{"formula": "Cs18Ti4O17", "sg": "P-1, #2", "xc": "MS2", "magnetic moment per atom [μB per atom]": 0.0}
{"formula": "NaDyO2", "sg": "I4_1/amd, #141", "xc": "r2SCANh", "remark": "4f moments left out", "magnetic moment per atom [μB per atom]": 0.0}
{"formula": "CaGa4", "sg": "C2/m, #12", "xc": "r2SCAN", "magnetic moment per atom [μB per atom]": 0.0}
{"formula": "PtHgTl", "sg": "P-62m, #189", "xc": "LDA", "magnetic moment per atom [μB per atom]": 0.0}
{"formula": "NaMgAuSnO4", "sg": "P21/c", "xc": "r2SCAN", "magnetic moment per atom [μB per atom]": 0.0}
{"formula": "Li2HgZn2SnS6", "sg": "P-4, #81", "xc": "r2SCAN", "magnetic moment per atom [μB per atom]": 0.0}
{"formula": "KRhSb", "sg": "P4/nmm, #129", "xc": "r2SCAN+rVV10", "magnetic moment per atom [μB per atom]": 0.0}
{"formula": "Ba2Ge3Si", "sg": "R32, #155", "xc": "r2SCAN+rVV10", "magnetic moment per atom [μB per atom]": 0.0}
{"formula": "Cu2NiSi", "sg": "I-4m2", "xc": "r2SCAN", "magnetic moment per atom [μB per atom]": 0.0}
{"formula": "Mo2N", "sg": "P63/mmc", "xc": "r2SCAN", "magnetic moment per atom [μB per atom]": 0.0}
{"formula": "SmHfTaO6", "sg": "P212121", "xc": "HSE06", "remark": "4f moments left out", "magnetic moment per atom [μB per atom]": 0.0}
{"formula": "Hf2NiAl3", "sg": "R-3m, #166", "xc": "r2SCAN", "magnetic moment per atom [μB per atom]": 0.0}
{"formula": "Ba11As4Se5", "sg": "P1, #1", "xc": "r2SCAN", "magnetic moment per atom [μB per atom]": 0.0}
{"formula": "Zn3Mo2O9", "sg": "P21/m", "xc": "r2SCAN", "magnetic moment per atom [μB per atom]": 0.0}
{"formula": "RhB", "sg": "P-6m2, #187", "xc": "r2SCAN", "magnetic moment per atom [μB per atom]": 0.0}
{"formula": "W2Re5Fe6", "sg": "R-3m, #166", "xc": "r2SCAN", "magnetic moment per atom [μB per atom]": 0.0}
{"formula": "CaHf8O17", "sg": "R3, #146", "xc": "r2SCAN", "magnetic moment per atom [μB per atom]": 0.0}
{"formula": "Co2Ta4Se13", "sg": "C2/m", "xc": "r2SCAN+rVV10", "magnetic moment per atom [μB per atom]": 0.0}
{"formula": "Pr2Os3", "sg": "Immm, #71", "xc": "r2SCAN+rVV10", "remark": "4f moments left out", "magnetic moment per atom [μB per atom]": 0.0}
{"formula": "CuIn2AsSe2", "sg": "I-4m2, #119", "xc": "r2SCAN+rVV10", "magnetic moment per atom [μB per atom]": 0.0}
{"formula": "KPtGa4Ge2", "sg": "Pmm2, #25", "xc": "r2SCAN+rVV10", "magnetic moment per atom [μB per atom]": 0.0}
{"formula": "dolomite (CaMg(CO3)2)", "xc": "r2SCAN+U", "magnetic moment per atom [μB per atom]": 0.0}
{"formula": "Zr6Pd2Zn", "sg": "I4/mmm", "xc": "r2SCAN", "magnetic moment per atom [μB per atom]": 0.0}
{"formula": "Ta2WZn2", "sg": "I4/mmm, #139", "xc": "r2SCAN", "magnetic moment per atom [μB per atom]": 0.0}
{"formula": "Mn4AlBi4", "sg": "I4/m, #87", "xc": "r2SCAN", "magnetic moment per atom [μB per atom]": 1.7}
{"formula": "FeCo3C2", "sg": "Pm", "xc": "r2SCAN", "magnetic moment per atom [μB per atom]": 0.0}
{"formula": "ZnBeTe2", "sg": "Cmmm, #65", "xc": "r2SCAN", "magnetic moment per atom [μB per atom]": 0.0}
{"formula": "BaY2AcSbTe3", "sg": "P4/mmm, #123", "xc": "r2SCAN+rVV10", "magnetic moment per atom [μB per atom]": 0.0}
{"formula": "β-TlB3O5", "xc": "r2SCAN", "magnetic moment per atom [μB per atom]": 0.0}
{"formula": "LuMg7", "sg": "P-43m, #215", "xc": "r2SCAN", "magnetic moment per atom [μB per atom]": 0.0}
{"formula": "Ca4YO4N", "sg": "I4/m, #87", "xc": "r2SCAN", "magnetic moment per atom [μB per atom]": 0.0}
{"formula": "Cs2Cd3S4", "sg": "Pnma, #62", "xc": "r2SCAN+rVV10", "magnetic moment per atom [μB per atom]": 0.0}